## C$_{4}$H$_{8}$N$_{10}$S$_{8}$ (P$\bar{1}$)
HSE06+D3(BJ) results
remark: without LO-TO splitting
highest zone-center phonon frequency: 3417 cm⁻¹